Mn4FeAl5 (P4/mmm)
functional: r²SCAN
density: 4.99 g/cm³
energy relative to the most stable decomposition products: 12 meV/atom
cohesive energy E_c: 3.86 eV per atom
density of states at the Fermi level: 0.46 per eV per atom

Ti2CuIn (I4/mmm)
functional: r²SCAN
ΔH_f: -0.19 eV per atom

CaAl2Ge2O8 (P-3)
functional: r²SCAN
density: 3.43 g/cm³
energy relative to the most stable decomposition products: 42 meV/atom
cohesive energy E_c: 5.72 eV per atom

RbCdGeAs2 (P-1)
functional: DD-RSH-CAM with spin-orbit coupling
calculated DD-RSH-CAM minimum direct gap minus fundamental gap: 0.10 eV

NaZnP (P4/nmm)
functional: LAK
density: 3.51 g/cm³
energy relative to the most stable decomposition products: 28 meV/atom

RuP3 (P-1)
functional: HSE06
calculated electronic band gap: 1.92 eV

MgFe2O(PO4)2 (Pnma)
functional: r²SCAN+U
stabilisation energy of spiral magnetic order with respect to the lowest-energy collinear order: 1.3 meV per magnetic atom
spin-spiral period: 20 Å
angle away from parallel or antiparallel alignment for the spiral's nearest rotating spins: 56 degrees
turn angle per unit length of the magnetic spiral: 180 ° per nm

hexagonal MnPtGa (P6_3/mmc)
functional: PBEsol+DMFT at 600 K with a fixed double counting, paramagnetic
paramagnetic DMFT band gap: 0.0 eV
max. local √⟨m_z²⟩ (DMFT): 3.85 Bohr magnetons
DMFT long-time local moment along one axis in the paramagnetic state, maximum over sites: 3.73 Bohr magnetons

CsSbO2 (C2/c)
functional: AFQMC on the volume (with the RPA's size correction and r²SCAN's curve)
V_0 (AFQMC): 23.10 A^3/atom

Ti7Ni3 (P4/mmm), double counting: fixed, bands: r2scan, kelvin: 600
functional: r²SCAN+DMFT at 600 K with a fixed double counting, paramagnetic
paramagnetic DMFT band gap: 0.0 eV
DMFT quasiparticle mass enhancement m*/m_b: 1.19
DMFT Sommerfeld coefficient per mole of formula units: 21.1 mJ/(mol K²)
DMFT local moment m_loc on long timescales: 0.13 Bohr magnetons
instantaneous local moment from dynamical mean-field theory: 1.632 Bohr magnetons

TaW (Pm-3m)
functional: r²SCAN
V/N: 16.8 A^3/atom

CuPN2 (I-42d)
functional: derived from r²SCAN and from AFQMC on cohesion (with the RPA's size correction)
AFQMC cohesive energy density: 0.4699 eV/Å³

La3Zn2Ge2 (Immm)
functional: r²SCAN
density: 6.44 g/cm³
energy relative to the most stable decomposition products: 8 meV/atom
cohesive energy E_c: 3.98 eV per atom
density of states at the Fermi level: 0.43 per eV per atom

AgGaTeS (Cc)
functional: r²SCAN+rVV10
density: 5.53 g/cm³
energy relative to the most stable decomposition products: 27 meV/atom
cohesive energy E_c: 3.38 eV per atom

CdSbP (I212121)
functional: the RPA on formation and cohesion (on r²SCAN's orbitals)
RPA cohesive energy: 2.41 eV per atom
ACFDT-RPA formation energy: -0.046 eV per atom

FeCo2B (Pnma)
functional: the RPA on formation and cohesion (on r²SCAN's orbitals)
RPA cohesive energy: 4.74 eV per atom